Calculated properties

We ran r2SCAN meta-GGA on the Ti-Ni-Pd-In compound TiNiPdIn in F4̄3m, no. 216 and found that its electrons per atom (filled shells, Ti 3d) is 2.8, its band centre from the Fermi level (filled shells, Ti 3d) is -2.17 eV, its electrons per atom (filled shells, Ni 3d) is 8.9, its band centre from the Fermi level (filled shells, Ni 3d) is -1.86 eV, its electrons per atom (filled shells, Pd 4d) is 9.2 and its band centre from the Fermi level (filled shells, Pd 4d) is -3.87 eV. When C₂₀H₂₄N₂O₆ in P1̄, no. 2 is calculated with r2SCAN+rVV10, the electrons per atom (filled shells, C 2p) is 2.7, the band centre from the valence band top (filled shells, C 2p) is -5.96 eV, the electrons per atom (filled shells, H 1s) is 0.7, the band centre from the valence band top (filled shells, H 1s) is -6.12 eV, the electrons per atom (filled shells, O 2p) is 4.1 and the band centre from the valence band top (filled shells, O 2p) is -5.24 eV. We ran r2SCAN+rVV10 on C13H14Cl2F6N3P in P-1 and found that its electrons per atom (filled shells, N 2p) is 3.2, its band centre from the valence band top (filled shells, N 2p) is -4.92 eV, its electrons per atom (filled shells, Cl 3p) is 5.1, its band centre from the valence band top (filled shells, Cl 3p) is -2.97 eV, its electrons per atom (filled shells, F 2p) is 5.6 and its band centre from the valence band top (filled shells, F 2p) is -4.64 eV. We ran r2SCAN meta-GGA on the yttrium rhodium iridium boride Y₂Rh₃Ir₂B₄ in Fmmm, no. 69 and found that its electrons per atom (filled shells, B 2p) is 2.5 and its band centre from the Fermi level (filled shells, B 2p) is -4.65 eV. We ran r2SCAN+rVV10 on AgAuTe₂Se₂ in P2/c, no. 13 and found that its electrons per atom (filled shells, Te 5p) is 4.1, its band centre from the Fermi level (filled shells, Te 5p) is -3.34 eV, its electrons per atom (filled shells, Se 4p) is 4.4 and its band centre from the Fermi level (filled shells, Se 4p) is -3.57 eV. When Cs2NaIrF6 in Fm-3m is calculated with r2SCAN meta-GGA, the electrons per atom (filled shells, Cs 5p) is 5.9, the band centre from the valence band top (filled shells, Cs 5p) is -7.26 eV, the electrons per atom (filled shells, Ir 5d) is 7.0, the band centre from the valence band top (filled shells, Ir 5d) is -1.75 eV, the electrons per atom (filled shells, F 2p) is 5.7 and the band centre from the valence band top (filled shells, F 2p) is -4.64 eV. We ran r2SCAN+U on NiPO₄ in Pna2₁, no. 33 and found that its electrons per atom (filled shells, Ni 3d) is 7.8, its band centre from the valence band top (filled shells, Ni 3d) is -4.45 eV, its electrons per atom (filled shells, P 3p) is 1.0, its band centre from the valence band top (filled shells, P 3p) is -4.98 eV, its electrons per atom (filled shells, O 2p) is 5.0 and its band centre from the valence band top (filled shells, O 2p) is -2.83 eV. When the scandium nickel antimonide Sc₆Ni₂Sb in Immm, no. 71 is calculated with r2SCAN meta-GGA, the electrons per atom (filled shells, Sb 5p) is 4.0 and the band centre from the Fermi level (filled shells, Sb 5p) is -3.71 eV. We ran r2SCAN meta-GGA on the Ba-Ir-Pd-In compound BaIrPd₂In₄ in R3̄m, no. 166 and found that its electrons per atom (filled shells, Ba 5p) is 5.9, its band centre from the Fermi level (filled shells, Ba 5p) is -13.88 eV, its electrons per atom (filled shells, Ir 5d) is 8.2, its band centre from the Fermi level (filled shells, Ir 5d) is -2.39 eV, its electrons per atom (filled shells, Pd 4d) is 9.4 and its band centre from the Fermi level (filled shells, Pd 4d) is -3.07 eV. When Ti₆SiTe₂ in P6̄2m, no. 189 is calculated with r2SCAN meta-GGA, the electrons per atom (filled shells, Ti 3d) is 3.1, the band centre from the Fermi level (filled shells, Ti 3d) is -1.62 eV, the electrons per atom (filled shells, Si 3p) is 3.2, the band centre from the Fermi level (filled shells, Si 3p) is -3.28 eV, the electrons per atom (filled shells, Te 5s) is 1.6 and the band centre from the Fermi level (filled shells, Te 5s) is -13.35 eV. When the palladium zinc arsenide Pd₆ZnAs₂ in C2/m, no. 12 is calculated with r2SCAN meta-GGA, the electrons per atom (filled shells, Pd 4d) is 9.3, the band centre from the Fermi level (filled shells, Pd 4d) is -2.89 eV, the electrons per atom (filled shells, Zn 3d) is 10, the band centre from the Fermi level (filled shells, Zn 3d) is -7.55 eV, the electrons per atom (filled shells, As 4s) is 1.7 and the band centre from the Fermi level (filled shells, As 4s) is -11.46 eV. We ran r2SCAN meta-GGA on La4CuZn3 in P4/mmm and found that its electrons per atom (filled shells, Zn 3d) is 9.9 and its band centre from the Fermi level (filled shells, Zn 3d) is -7.20 eV. We ran r2SCAN meta-GGA on the Ir-Pd-In compound IrPd₄In₅ in P4/mmm, no. 123 and found that its electrons per atom (filled shells, In 5p) is 2.1 and its band centre from the Fermi level (filled shells, In 5p) is -4.14 eV. We ran r2SCAN meta-GGA on Sr5(AsO4)3Cl in P63/m and found that its electrons per atom (filled shells, As 4s) is 0.5, its band centre from the valence band top (filled shells, As 4s) is -7.40 eV, its electrons per atom (filled shells, As 4p) is 1.2, its band centre from the valence band top (filled shells, As 4p) is -3.98 eV, its electrons per atom (filled shells, O 2p) is 5.1 and its band centre from the valence band top (filled shells, O 2p) is -1.68 eV. We ran r2SCAN meta-GGA on the strontium chromium platinum arsenide Sr₂CrPt₃As₄ in P4̄m2, no. 115 and found that its electrons per atom (filled shells, As 4p) is 3.8 and its band centre from the Fermi level (filled shells, As 4p) is -3.99 eV. When the Mg-Cu-Al compound MgCuAl₃ in Pnma, no. 62 is calculated with r2SCAN meta-GGA, the electrons per atom (filled shells, Cu 3d) is 9.7, the band centre from the Fermi level (filled shells, Cu 3d) is -4.39 eV, the electrons per atom (filled shells, Al 3p) is 2.5 and the band centre from the Fermi level (filled shells, Al 3p) is -3.76 eV. We ran r2SCAN+rVV10 on La2NiBi4 in P-4m2 and found that its electrons per atom (filled shells, La 5d) is 2.2, its electrons per atom (filled shells, La 4f) is 0.2, its band centre from the Fermi level (filled shells, La 4f) is -1.33 eV, its electrons per atom (filled shells, Ni 3d) is 8.9, its band centre from the Fermi level (filled shells, Ni 3d) is -1.66 eV and its electrons per atom (filled shells, Bi 6s) is 1.7. We ran r2SCAN meta-GGA on the Sm-Tl compound SmTl₃ in Pm3̄m, no. 221 and found that its electrons per atom (filled shells, Sm 5d) is 2.3, its band centre from the Fermi level (filled shells, Sm 5d) is -2.02 eV, its electrons per atom (filled shells, Tl 6s) is 1.4, its band centre from the Fermi level (filled shells, Tl 6s) is -6.26 eV, its electrons per atom (filled shells, Tl 6p) is 1.8 and its band centre from the Fermi level (filled shells, Tl 6p) is -2.70 eV. We ran r2SCAN meta-GGA on the Mn-Rh-Zn compound Mn₄Rh₅Zn in P4/mmm, no. 123 and found that its electrons per atom (filled shells, Mn 3d) is 5.5, its band centre from the Fermi level (filled shells, Mn 3d) is -2.62 eV, its electrons per atom (filled shells, Rh 4d) is 8.5, its band centre from the Fermi level (filled shells, Rh 4d) is -2.48 eV, its electrons per atom (filled shells, Zn 3d) is 10 and its band centre from the Fermi level (filled shells, Zn 3d) is -6.92 eV. We ran r2SCAN meta-GGA on the scandium titanium nitride Sc₄TiN₅ in I4/mmm, no. 139 and found that its electrons per atom (filled shells, Sc 3d) is 1.4, its band centre from the Fermi level (filled shells, Sc 3d) is -3.78 eV, its electrons per atom (filled shells, Ti 3d) is 2.3, its band centre from the Fermi level (filled shells, Ti 3d) is -3.84 eV, its electrons per atom (filled shells, N 2p) is 4.2 and its band centre from the Fermi level (filled shells, N 2p) is -3.93 eV. We ran r2SCAN meta-GGA on the Ti-Ni-Zn compound Ti₃Ni₁₂Zn in P4/mmm, no. 123 and found that its electrons per atom (filled shells, Ti 3d) is 3.0, its band centre from the Fermi level (filled shells, Ti 3d) is -2.79 eV, its electrons per atom (filled shells, Ni 3d) is 8.9, its band centre from the Fermi level (filled shells, Ni 3d) is -2.09 eV, its electrons per atom (filled shells, Zn 3d) is 10 and its band centre from the Fermi level (filled shells, Zn 3d) is -7.23 eV. We ran r2SCAN meta-GGA on Sc₄TeS₂ in Cmcm, no. 63 and found that its electrons per atom (filled shells, S 3p) is 4.7 and its band centre from the Fermi level (filled shells, S 3p) is -5.67 eV. When C₁₀H₄O₄Pb in P1̄, no. 2 is calculated with r2SCAN+rVV10, the electrons per atom (filled shells, Pb 6s) is 1.9, the band centre from the valence band top (filled shells, Pb 6s) is -5.31 eV, the electrons per atom (filled shells, Pb 6p) is 0.9, the band centre from the valence band top (filled shells, Pb 6p) is -3.24 eV, the electrons per atom (filled shells, H 1s) is 0.7 and the band centre from the valence band top (filled shells, H 1s) is -6.17 eV. We ran r2SCAN meta-GGA on the Mn-Fe-Al compound MnFe₆Al₅ in Cmmm, no. 65 and found that its electrons per atom (filled shells, Mn 3d) is 5.7, its band centre from the Fermi level (filled shells, Mn 3d) is -2.55 eV, its electrons per atom (filled shells, Fe 3d) is 6.9, its band centre from the Fermi level (filled shells, Fe 3d) is -2.48 eV, its electrons per atom (filled shells, Al 3p) is 2.5 and its band centre from the Fermi level (filled shells, Al 3p) is -3.94 eV. When RbOsH2Cl8 in P-1 is calculated with r2SCAN+rVV10, the electrons per atom (filled shells, Rb 4p) is 6.0, the band centre from the valence band top (filled shells, Rb 4p) is -8.93 eV, the electrons per atom (filled shells, Os 5d) is 5.7, the band centre from the valence band top (filled shells, Os 5d) is -3.60 eV, the electrons per atom (filled shells, H 1s) is 0.4 and the band centre from the valence band top (filled shells, H 1s) is -5.35 eV. We ran r2SCAN meta-GGA on the Ba-Ag-Ga compound Ba₂AgGa in P4/mmm, no. 123 and found that its electrons per atom (filled shells, Ga 4p) is 2.9 and its band centre from the Fermi level (filled shells, Ga 4p) is -0.85 eV. When Zr₂Fe₂Rh₂GaAl in P4̄m2, no. 115 is calculated with r2SCAN meta-GGA, the electrons per atom (filled shells, Ga 4s) is 1.2, the band centre from the Fermi level (filled shells, Ga 4s) is -7.17 eV, the electrons per atom (filled shells, Ga 4p) is 2.6, the band centre from the Fermi level (filled shells, Ga 4p) is -3.08 eV, the electrons per atom (filled shells, Al 3p) is 2.4 and the band centre from the Fermi level (filled shells, Al 3p) is -3.16 eV. When the titanium boride Ti₃B₄ in Immm, no. 71 is calculated with r2SCAN meta-GGA, the electrons per atom (filled shells, Ti 3d) is 2.8, the band centre from the Fermi level (filled shells, Ti 3d) is -2.04 eV, the electrons per atom (filled shells, B 2p) is 2.6 and the band centre from the Fermi level (filled shells, B 2p) is -4.03 eV. When the strontium zinc phosphide Sr₂ZnP₂ in Cmc2₁, no. 36 is calculated with r2SCAN+rVV10, the electrons per atom (filled shells, Zn 3d) is 10, the band centre from the valence band top (filled shells, Zn 3d) is -7.03 eV, the electrons per atom (filled shells, P 3p) is 4.8 and the band centre from the valence band top (filled shells, P 3p) is -1.79 eV. We ran r2SCAN meta-GGA on the Ca-Au-Zn compound Ca₈AuZn₂ in Cm, no. 8 and found that its electrons per atom (filled shells, Au 5d) is 9.8, its band centre from the Fermi level (filled shells, Au 5d) is -4.86 eV, its electrons per atom (filled shells, Zn 3d) is 10 and its band centre from the Fermi level (filled shells, Zn 3d) is -7.27 eV. When the La-Pd-Cu-Sn compound La₂PdCu₃Sn₄ in P4̄m2, no. 115 is calculated with r2SCAN meta-GGA, the electrons per atom (filled shells, Cu 3d) is 9.7, the band centre from the Fermi level (filled shells, Cu 3d) is -3.31 eV, the electrons per atom (filled shells, Sn 5s) is 1.4, the band centre from the Fermi level (filled shells, Sn 5s) is -7.58 eV, the electrons per atom (filled shells, Sn 5p) is 2.9 and the band centre from the Fermi level (filled shells, Sn 5p) is -2.85 eV. We ran r2SCAN meta-GGA on the Mn-Co-Pt-Zn compound MnCoPtZn in F4̄3m, no. 216 and found that its electrons per atom (filled shells, Zn 3d) is 10 and its band centre from the Fermi level (filled shells, Zn 3d) is -7.37 eV.